Computed values

HISS gives intermetallic MoCu (P63/mmc, no. 194) a mean atomic volume of 14.8 Å³/atom.